Calculated properties

[LAK on r2SCAN geometries] amorphous InGaZnO4 of low density (5.24 g/cm³), In atom (bonded to 4 O; 3.37 Å from the defect) at interstitial H (charge -1; as H on metal; nearest metals Zn at 1.7 Å, Zn at 1.8 Å, In at 3.1 Å, In at 3.4 Å and Zn at 3.7 Å) (remark: such values missed their lab check, which had only other elements; a learned potential made the glass; the structure isn't a minimum in HSE06; usually not the lowest form at this charge; includes a lasting rearrangement of the glass): ¹¹⁵In nuclear quadrupole coupling constant (C_Q) = -329 MHz